First-principles data

We ran DD-r2SCAN on a Tcᵢ center in diamond cubic Si [Fd-3m] (lowest-energy configuration for each charge state) and found that its elastic dipole P at charge -1, Fermi level at the valence band maximum, with Pij = P δij (positive for expansion of the host) is 0.0 eV.
When a V_{Al} center in B2 NiAl [Pm-3m] is calculated with r²SCAN (remark: not checked against measurements), the diagonal component of the isotropic elastic dipole tensor, P11 = P22 = P33 (positive for lattice expansion) is -6.2 eV.